With GGA-PBEsol, we obtain for the Se_Te defect (site 4 of 5) in ordered Hg0.6Zn0.4Te (Cm) (1 in 15) an energy of substitution of -0.1 eV. Calculations on the Pt_Pd defect (next to 8 Ag and 4 Pd) in Ag5 Pd4 (C2/m) (1 in 16) with r²SCAN yield an energy of substitution of 0.2 eV.